monoclinic MnCo₂Se₄ [C2/m] / r²SCAN / mean distance from the Mn site to its 8 nearest neighbours: 2.673 Å